Computed values

[SG4] AgIn3N2Se2 (P-4m2): electronic density of states near the Fermi level (within about 0.2 eV) = 0.175 states/eV per atom
[hybrid DFT (HSE06)] LuY3C3 (Cc, no. 9), at the lattice parameters of LuSc3C3: electron effective mass m* = 0.09 m₀